Calculated properties

the reaction Mo(acac)3* → Mo(acac)2* + acac* on Mo(110) precovered with 11.4 Si per nm², 1.75 nm² cell, acac: acetylacetonate
functional: harmonic transition-state theory on optB88-vdW//rev-vdW-DF2
remark: the same calculation in rev-vdW-DF2 missed its lab check on clean surfaces' barriers; the barrier may be far too high, as the path may not begin at the reactant's lowest pose; the path may rise further; only an estimate, as no saddle converged; may be too fast, as any rise to the separated fragments isn't counted
base-10 logarithm of the forward reaction rate constant in s⁻¹ at 200 °C: 1.4
base-10 logarithm of the forward reaction rate constant in s⁻¹ at 300 °C: 3.5
base-10 logarithm of the forward reaction rate constant in s⁻¹ at 400 °C: 5.1
log10 of the reactive sticking probability at 300 °C: -3.0

zinc-blende Si0.5Ge0.5, P–O complex (P_Ge–O_i), an ordered alloy, charge -1, C2v symmetry, local vibrational mode: the highest of 8, an asymmetric Si-O-Si stretch
functional: RPBE at r2SCAN's lattice
vibrational wavenumber in the harmonic approximation using a cell with 64 sites and a single k point: 666 cm⁻¹

AlN, Ca–H complex (Ca_Al–H_i), total magnetic moment 0 μB for q = 0 and 1 μB for q = -1, metastable configuration at q = -1
functional: r2SCAN
remark: one charge is never the lowest (negative U); such energies were too low in their lab check
vertical optical ionization energy, electron to the conduction band, initial charge state -1: 3.52 eV
vertical PL energy, valence band hole captured by the defect at q = -1: 1.38 eV

amorphous InGaZnO_x (In/Ga/Zn molar ratio 5/1/6), O atom (bonded to 2 In and 2 Zn; to 1 In and 3 Zn without the defect; 2.50 Å from the defect) at an O vacancy (charge +2; the missing O was bonded to 1 In and 2 Zn; nearest metals In at 2.2 Å, Zn at 2.7 Å, Zn at 2.8 Å, Zn at 2.8 Å and Zn at 3.0 Å)
functional: r2SCAN
remark: not checked against measurements; a learned potential made the glass; includes a lasting rearrangement of the glass; without the cell's charged background, about 0.2 eV higher per unit of positive charge; with the core hole its sign may differ
O 1s binding energy shift without final-state effects, relative to the O average in the defect-free film: 0.13 eV
initial-state O 1s core-level binding energy shift relative to the same atom in the defect-free structure: 0.20 eV

Cu (Fm-3m, No. 225), germanium atoms randomly occupying copper lattice sites, c = 2.9/100 per lattice site
functional: PBEsol
N(EF): 0.30 states/(eV atom)

otherwise H-covered Si(110), reaction AlCl3(g) → AlCl2* + Cl* (dissociative adsorption) at two bonded surface atoms (bare Si and bare Si), 1.25 nm² cell
functional: HSE06-D3(BJ)//r2SCAN+rVV10
remark: r2SCAN+rVV10 missed its lab check on barriers; a higher saddle may lie on the way; the saddle covers only a later part of the step; the saddle covers only part of the step
reverse activation energy: 0.03 eV

S vacancy complexed with NH near the amorphous HfO2/monolayer WS2 interface, at a depth of 1.5 Å in single-layer WS2 from interface 1
functional: HSE06+D3(BJ)
remark: one site in one model; the passivant doesn't stay bonded at the defect; includes a wider rearrangement of the stack; this method missed its lab check
energy separation from the monolayer WS2 VBM up to the (+1/0) transition level: 0.33 eV

adsorbed Al(C2H5)3 on RhAl(110) (mixed Al/Rh termination, C2H5 precoverage 4.0 nm⁻²), A = 1.01 nm²
functional: rev-vdW-DF2
remark: this method missed its lab check on clean surfaces; it may split as it lands
energy of adsorption (negative = exothermic): -1.13 eV
weakening of adsorption relative to the clean surface (positive if weaker): 0.61 eV

monoclinic HfO2, Nb–F complex (Nb_Hf–F_i), charge +1, spin 1/2, about C1 symmetry, nucleus: Hf with 7 O at 2.06 to 2.27 Å and 1 F at 2.23 Å, 2.2 Å from the atom with the most spin
functional: HSE06
remark: the isotropic part lacks core polarization
¹⁷⁷Hf Fermi contact hyperfine interaction: -8.58 MHz
¹⁷⁷Hf anisotropic hyperfine parameter b (A∥ = a + 2b): 1.08 MHz

(101) surface of α-cristobalite SiO2 with 4.9 Q³ silanols/nm², band of the antisymmetric C-H stretch of CH3 bonded to N (the lower in wavenumber of 2 such; 5 modes per cell) at the reacting site after the step B-O-H* + Hf(NMe2)4 → B-O-Hf(NMe2)3* + HNMe2 (earlier: BCl3 binds at O-H and loses Cl as HCl, then H2O replaces the grafted group's Cl with OH, releasing HCl (twice)), simulation cell of 1.6 nm²
functional: rev-vdW-DF2
remark: not checked against measurements; the product may have lower forms
IR band intensity per simulation cell (electric field along the surface normal): 62 km/mol

the reaction Co(CO)3(NO)* → Co(CO)2(NO)* + CO* on Al/Co-terminated CoAl(110) precovered with 2.2 CH3CH(CH2)CH3 per nm², 0.91 nm² cell
functional: harmonic transition-state theory on optB88-vdW//rev-vdW-DF2
remark: the same calculation in rev-vdW-DF2 missed its lab check on clean surfaces' barriers; an adsorbed state may be short-lived; it may split as it lands; the saddle is mainly another motion than the bond's breaking; may be too fast, as any rise to the separated fragments isn't counted
base-10 logarithm of the forward reaction rate constant in s⁻¹ at 200 °C: 12.6
base-10 logarithm of the forward reaction rate constant in s⁻¹ at 300 °C: 12.6
base-10 logarithm of the forward reaction rate constant in s⁻¹ at 400 °C: 12.6

otherwise H-covered 3C-SiC(001)-2×1, reaction NH3(g) → NH2* + H* (dissociative adsorption) at the two atoms of one dimer (bare Si and bare Si), 1.52 nm² cell
functional: transition-state theory on RPBE//r2SCAN+rVV10
remark: r2SCAN+rVV10 missed its lab check on barriers
log10 of the reaction rate per free site in s⁻¹ from the gas at 1 Torr and 1600 °C: 3.4
log10 k_ads→TS (k in s⁻¹) at 1100 °C: 10.4
log10 k_ads→TS (k in s⁻¹) at 1350 °C: 10.7
log10 k_ads→TS (k in s⁻¹) at 1600 °C: 11.0

[Ba(C6H5O2)(H2O)8]⁺ cation in water, capped square antiprismatic, singlet, ligand bound by 1 phenolic O, protonated at phenolic O; ligand, in any protonation state: catecholate
functional: B3LYP-D4/C-PCM with no outer waters
d(Ba–O_phenolic): 2.687 Å
r_min(Ba–O_water): 2.837 Å
longest Ba–water bond distance: 2.943 Å

Al3Sc (Pm-3m), L12 structure, in uniaxial strain normal to (111), lateral lattice held
functional: r2SCAN
bond length d of the most stretched Al–Al pair at a tensile strain of 0%: 2.887 Å
bond length d of the most stretched Al–Al pair at a tensile strain of 1.2%: 2.910 Å
bond length d of the most stretched Al–Al pair at a tensile strain of 3%: 2.945 Å
bond length d of the most stretched Al–Al pair at a tensile strain of 6%: 3.004 Å
bond length d of the most stretched Al–Al pair at a tensile strain of 9%: 3.063 Å
bond length d of the most stretched Al–Al pair at a tensile strain of 12%: 3.122 Å

TiSi2 (Fddd, No. 70), indium atoms randomly occupying silicon lattice sites, c = 2.9/100 per lattice site, or 4% relative to Si sites only, static ions, directional average
functional: PBEsol + Kubo-Greenwood
residual resistivity ρ0: 18.0 μΩ-cm
specific residual resistivity of the defects ρ0/c: 6.3 μΩ cm per % of sites

(2×1)-reconstructed Ge(100) surface with each dimer atom capped by a single H, ordered monolayer of the alkene C13H24 (Ge-H* + R-CH=CH2 → Ge-CH2CH2R*, R = undec-10-enyl), packing density 3.13 molecules/nm², 1 per supercell
functional: rev-vdW-DF2
remark: not checked against measurements
SAM formation energy per molecule vs the unfunctionalized surface and gas-phase precursor (negative if exothermic): -2.21 eV
areal reaction energy ΔE/A (uncoated surface and gas as reference, ΔE < 0 favorable): -6.9 eV/nm²

Si3N4 with an overlayer of SiO2, N atom (bonded to 2 Si at 1.72 to 1.77 Å and 1 Sb at 2.18 Å; bonded to the added Sb; 5.1 Å into the amorphous Si3N4 from the other interface) at a Si dangling bond (backed by three N) with Sb in place of the Si (charge 0; 6.6 Å into the amorphous Si3N4 from the interface) in a stack
functional: HSE06 ΔSCF
remark: atoms' shifts narrowly missed their lab check; one small model of the interface
core-level shift (CLS) of N 1s from its mean binding energy inside the pristine (defect-free) amorphous Si3N4: -0.30 eV

Si2H6* scission to SiH3SiH2* + H* over Ni-terminated δ-phase Ni2Si (100) (lattice axes b < a < c) carrying 2.9 preadsorbed PF3 per nm², A = 1.05 nm²
functional: harmonic transition-state theory on rev-vdW-DF2
remark: this method missed its lab check on clean surfaces' barriers; the layer rearranges into a higher form than its reference, and a lower one may exist
log10 of the reverse rate constant in s⁻¹ at 300 °C, per site at unit coverages: 11.4
log10 γ (reaction probability per gas-phase collision with the surface, no blocking by the layer, 300 °C): 0.0

gas-phase dissociative electron attachment e⁻ + Sc(vinyl)3 → Sc(vinyl)2 + C2H3⁻
functional: CCSD(T)//ωB97X-D3(BJ)
remark: not checked against measurements
thermodynamic threshold energy at 0 K: 3.14 eV

monoclinic Ga2O3, W substituting for Ga (W_Ga), charge 0, spin 3/2, on the Ga site with 6 O at a mean 2.00 Å, about Cs symmetry, nucleus: Ga with 4 O at 1.83 to 1.87 Å, 3.43 Å from the atom with the most spin, mean of 2 alike
functional: HSE06
remark: the isotropic part lacks core polarization
smallest-magnitude principal value of the ⁶⁹Ga hyperfine tensor: 14.1 MHz
intermediate-magnitude principal value of the ⁶⁹Ga hyperfine tensor: 14.4 MHz
gallium-69 hyperfine parameter along the principal axis of strongest coupling: 16.3 MHz

the reaction chd* → cyclo[CH2CHCHCHCHCH]* + H* on Ir(111) precovered with 5.8 CO per nm², 1.03 nm² cell, chd: 1,3-cyclohexadiene
functional: RPBE//rev-vdW-DF2
remark: the layer rearranges into a higher form than its reference, and a lower one may exist
coverage-induced shift of the transition-state energy from its clean-surface value, both relative to the gas phase: 1.54 eV

B_i at the CoSi2(111)/Ru(0001) CSL interface (Si-terminated CoSi2), solute coverage 1 atom per 0.86 nm², 7:13 coincidence cell, 5.2° rotation, Ru strained 2% and 2%
functional: r2SCAN
remark: not checked against measurements; an idealized interface, with no sites tried inside the Ru; it's nearly two separate defects in one place; on the faces it's nearly two separate defects; the conductor would break within itself first
free-surface segregation energy from its most stable form, which pushes one Co off its site into an interstice, in bulk CoSi2 (negative if bound) (solute on the CoSi2 fracture surface): -0.72 eV

bare InP(110), F atom (bonded to Mo; one of 6 alike) of intact adsorbed MoF6, coverage 0.68 per nm²
functional: r2SCAN+rVV10
d_F-Mo: 1.85 Å
perpendicular height above the outermost heavy atom of the adsorbate-free substrate: 3.7 Å

a-GaZnO (Ga:Zn = 2:1), Ga atom (neighbours O at 1.79, 1.90, 1.90 and 1.94 Å; nearest metal Ga at 3.09 Å; 4.75 Å from the defect) at an O vacancy (charge +1; the missing O was bonded to 2 Ga and 1 Zn; nearest metals Ga at 1.7 Å, Ga at 1.7 Å, Zn at 2.1 Å, Zn at 3.6 Å and Zn at 3.8 Å)
functional: LAK on r2SCAN geometries
remark: a learned potential made the glass; this form is never the stable one in HSE06
local s spin magnetization inside the PAW sphere: 0.001 electrons
l = 1 projected spin population in the atom's PAW augmentation sphere: 0.002 electrons
nd↑ − nd↓ in the atom's PAW sphere: 0.001 electrons

amorphous In-Ga-Zn oxide (In:Ga:Zn = 1:4:1), Ga atom (neighbours O at 1.84, 1.86, 1.88 and 1.89 Å; nearest metal Ga at 3.14 Å; 4.95 Å from the defect) at an O vacancy with one H 3.0 Å away (charge 0; as a hydroxyl; the missing O was bonded to 1 In and 2 Ga; the metals nearest to the vacant site are Ga at 1.4 Å, In at 1.7 Å, Ga at 1.7 Å, Ga at 3.3 Å and Ga at 3.4 Å)
functional: LAK on r2SCAN geometries
remark: not checked against measurements; a learned potential made the glass; it may ionize in a larger cell; the isotropic part lacks core polarization
isotropic component of the ⁶⁹Ga hyperfine coupling tensor: 225 MHz
⁶⁹Ga principal hyperfine coupling (smallest in magnitude): 220 MHz
intermediate-magnitude principal value of the ⁶⁹Ga hyperfine tensor: 220 MHz
gallium-69 principal hyperfine parameter A of largest magnitude: 234 MHz

CH3N(CH3)CHCH2* → N(CH3)2* + CH2CH* on the Ni/Si-terminated NiSi(010) surface (b < a < c)
functional: rev-vdW-DF2
remark: not checked against measurements
ΔrE for separately adsorbed species: -0.35 eV

tetragonal TiSrO3, W substituting for Ti (W_Ti), charge +1, spin 1/2, about C1 symmetry, nucleus: Ti with 6 O at 1.89 to 2.00 Å, 3.92 Å from the atom with the most spin
functional: HSE06
remark: hardly checked against measurements for such a metal; much of the isotropic part may be the PAW potential's error; some of the distortion may be the host's own; the orbital term is left out, and may be large
⁴⁷Ti principal hyperfine coupling constant (smallest in magnitude): 2.67 MHz
intermediate-magnitude principal value of the ⁴⁷Ti hyperfine tensor: 2.79 MHz
⁴⁷Ti hyperfine matrix eigenvalue with the largest absolute value: 6.47 MHz
core spin-polarisation contribution to the ⁴⁷Ti Fermi contact term: 4.47 MHz

amorphous InGaZnO_x (In/Ga/Zn molar ratio 4/1/1), nearest metal to an H on metal at an O vacancy holding one H (charge -1; with two electrons trapped on metals)
functional: r2SCAN ΔSCF
remark: not checked against measurements; a learned potential made the glass; without the cell's charged background, about 0.2 eV higher per unit of positive charge; most sites may ionize in a larger cell; some sites aren't minima in HSE06; some sites include a lasting rearrangement of the glass; most sites are probably less stable than at charge +1
In 3d core-level shift (CLS) averaged over 13 In sites and referenced to the mean In binding energy in the defect-free film: -0.03 eV
lowest shift in In 3d core-electron binding energy (ΔCEBE) among 13 indium sites, measured from the indium mean in the defect-free film: -0.24 eV
XPS binding-energy shift of In 3d from the indium average in the defect-free film (highest value among 13 sites where the probed atom is In): 0.25 eV
average In 3d BE shift for the 4 sites with 4 O and 1 H nearest neighbors (vs. the In mean in the defect-free film): 0.02 eV
average In 3d BE shift for the 8 sites with 5 O and 1 H nearest neighbors (vs. the In mean in the defect-free film): -0.08 eV

restructured clean m-ZrO2(001) after adsorption of 5.6 HF molecules per nm², removal of one surface atom as H2O(g), cell area 1.07 nm²
functional: HSE06//r2SCAN+rVV10
remark: not checked against measurements; a rebuilt layer, which a real surface needn't reach; an upper bound
E_rem, lowest value among the sites found, any ligands sourced from the surface: 0.97 eV

a-InZnO (In:Zn = 1:1), O atom (bonded to 2 In and 2 Zn; 3.09 Å from the defect) at an O vacancy holding one H (charge -1; as H on metal; the missing O was bonded to 1 In and 2 Zn; nearest metals Zn at 1.7 Å, Zn at 1.9 Å, In at 2.1 Å, Zn at 3.3 Å and Zn at 3.5 Å)
functional: HSE06 on r2SCAN geometries
remark: such values missed their lab check; a learned potential made the glass; it may ionize in a larger cell; metals trap two of the electrons, and in HSE06 such forms are almost never as stable as charge +1
NQCC C_Q for ¹⁷O: -0.88 MHz

CaTiO3 in the perovskite structure with 1 Sr and 1 Zr substituting for Ca and Ti, respectively, per 8 f.u., SG P1, 1 SQS cell, unstressed, pc axes a ≤ b ≤ c
functional: r2SCAN+rVV10
remark: not checked against measurements; the perovskite cell's tilts and polarity may come from its cation order
average M–X–M angle between connected octahedra: 154.4 °
max. cell-angle deviation from 90°: 0.8 °

ordered Hf0.5Zr0.5O2 (Pc, No. 7), C–W complex (C_O–W_Hf), polar orthorhombic phase, Hf and Zr in alternate (001) planes, charge -1, spin 1/2, on the O site with 1 Hf and 2 Zr at a mean 2.11 Å, about C1 symmetry, nucleus: Zr with 6 O at 2.10 to 2.28 Å and 1 C at 2.15 Å, 3.53 Å from the atom with the most spin
functional: r2SCAN on HSE06 geometries
Voronoi spin population of the atom: -0.006 electrons